We ran SevenNet-0 (machine-learned potential) on Mn substituting for Ti (site 2 of 2) in D024 TiPd3 in P63/mmc (1 in 12) and found that its energy of substitution is 1.35 eV.
We ran PBEsol on an Au atom occupying a Rh lattice site (site 1 of 3) in Sr₂Rh₄AgSb₃ in P4̄m2 (1 of 16 replaced) and found that its energy of substitution is 0.91 eV.
When a Ni atom occupying a Si lattice site (next to 3 Hf and 6 Pt) in Hf₃Pt₄Si₄ in C2/m (1 of 12 replaced) is calculated with BEEF-vdW (remark: doubtful: it includes the strain energy of another functional's geometry), the energy of substitution is 1.34 eV.
We ran PBEsol on Zr substituting for Sc (5-fold site) in Sc8Ru2Al in Cm (1 in 24) and found that its energy of substitution is 0.43 eV.
We ran PBEsol on a Ta atom occupying a Ca lattice site in CaIrB in C2/m (1 of 12 replaced) and found that its energy of substitution is 1.72 eV.
We ran HSE06 on Ge substituting for Zn in wurtzite ZnSe in P63mc (1 in 18) and found that its energy of substitution is 2.37 eV.
We ran rev-vdW-DF2 on an As atom occupying a Ge lattice site in Ac₂GeI₂ in R3̄m (1 of 7 replaced) and found that its energy of substitution is -1.62 eV.
We ran SG4 on a Hf atom occupying a Sc lattice site in MgSc₂Ir in Fm3̄m (1 of 16 replaced) and found that its energy of substitution is 0.15 eV.
When I substituting for Se (next to 3 Cd and 1 Hg) in Cd4Hg3S5Se2 in Cm (1 in 6) is calculated with GAM, the energy of substitution is 0.07 eV.
When a Na atom occupying a Pb lattice site (site 5 of 5) in Pb₅Sn₂Se₂Te₅ in Cm (1 of 15 replaced) is calculated with r2SCAN+SOC (remark: doubtful: it includes the strain energy of another functional's geometry), the energy of substitution is -0.87 eV.
When an Y atom occupying a Ti lattice site in cubic SrTiO₃ in Pm3̄m (1 of 8 replaced) is calculated with MS0 (remark: doubtful: it includes the strain energy of another functional's geometry), the energy of substitution is 3.40 eV.
We ran HSE06 on Ag substituting for Pd in A15 V3Pd in Pm-3n (1 in 8) (remark: doubtful: it includes the strain energy of another functional's geometry) and found that its energy of substitution is 2.13 eV.
We ran PBEsol on Tl substituting for Ga in MgIn9Ga2 in P4/mmm (1 in 4) and found that its energy of substitution is -0.01 eV.
We ran r2SCAN+D3(BJ)-ATM on an Ag atom occupying a Ca lattice site in Ca₂SiS₄ in Fddd (1 of 8 replaced) (remark: doubtful: it includes the strain energy of another functional's geometry) and found that its energy of substitution is 5.54 eV.
We ran r2SCAN+rVV10+SOC on Ac substituting for Ba in Ba2LaTaO6 in R-3 (1 in 8) and found that its energy of substitution is 0.76 eV.
When a Ti atom occupying a Np lattice site in NpSi₃ in P4/mmm (1 of 8 replaced) is calculated with SevenNet-l3i5 (machine-learned potential), the energy of substitution is 0.25 eV.
When Cl substituting for O (site 3 of 3) in Sc3NO3 in P21/m (1 in 12) is calculated with optB86b-vdW (remark: doubtful: it includes the strain energy of another functional's geometry), the energy of substitution is 4.50 eV.
We ran r2SCAN on a Ge atom occupying a Ga lattice site in NbAgGa₂ in P4/mmm (1 of 16 replaced) and found that its energy of substitution is 0.57 eV.
We ran r2SCAN on Ir substituting for Ti in TiO2-II in Pbcn (1 in 8) (remark: doubtful: it includes the strain energy of another functional's geometry) and found that its energy of substitution is 8.14 eV.
When a Ge atom occupying an Al lattice site (site 3 of 3) in Ca₂MgAu₃Al₄ in C222 (1 of 12 replaced) is calculated with PBEsol (remark: doubtful: it relaxed to a cell whose proportions differ from the given one's by over 8%), the energy of substitution is -0.42 eV.
We ran r2SCAN+SOC on Li substituting for Mg in Mg2LaPt in Cmcm (1 in 12) (remark: doubtful: it includes the strain energy of another functional's geometry) and found that its energy of substitution is 0.39 eV.
We ran optB86b-vdW on Si substituting for S in PtS in P42/mmc (1 in 16) (remark: doubtful: it includes the strain energy of another functional's geometry) and found that its energy of substitution is 1.78 eV.
When a Se atom occupying an O lattice site (6-fold site) in Cs₂CaCd₂O₄ in C2/m (1 of 12 replaced) is calculated with PBEsol, the energy of substitution is 1.68 eV.
We ran r2SCAN-L on a Mg atom occupying a Zn lattice site (site 3 of 3) in modified spinel Zn₂SiO₄ (1 of 8 replaced) (remark: doubtful: it includes the strain energy of another functional's geometry) and found that its energy of substitution is -3.04 eV.
We ran PBEsol on a Se atom occupying a Ge lattice site in chalcopyrite CdGeP₂ (1 of 8 replaced) and found that its energy of substitution is 2.26 eV.
We ran r2SCAN on Mo substituting for Al (next to 6 Al and 6 Co) in Co2Al5 in P63/mmc (1 in 20) and found that its energy of substitution is 1.70 eV.
We ran r2SCAN+SOC on an In atom occupying a Mg lattice site in Mg₂TaPd₉ in P4/mmm (1 of 8 replaced) (remark: doubtful: it includes the strain energy of another functional's geometry) and found that its energy of substitution is -0.16 eV.
We ran PET-OMat-S (machine-learned potential) on a Fe atom occupying a Cu lattice site in Cu₂ZnSiS₄ in Pmn2₁ (1 of 8 replaced) and found that its energy of substitution is 0.97 eV.
We ran MS0 on a Ge atom occupying a Si lattice site in β-KSiH₃ (1 of 8 replaced) (remark: doubtful: it includes the strain energy of another functional's geometry) and found that its energy of substitution is 0.05 eV.
When a Zn atom occupying a Cu lattice site in Rb₂Cu₂TiS₄ in P4₂/mcm (1 of 8 replaced) is calculated with MACE-MPA-0 (machine-learned potential), the energy of substitution is -0.11 eV.
When a Ta atom occupying a W lattice site in WRh₃ in P6₃/mmc (1 of 6 replaced) is calculated with SOGGA (remark: doubtful: it includes the strain energy of another functional's geometry), the energy of substitution is -1.28 eV.
When a Sb atom occupying a Bi lattice site (next to 6 Cu) in AuCu₅Sn₄Bi₂ in P3m1 (1 of 6 replaced) is calculated with r2SCAN, the energy of substitution is -0.32 eV.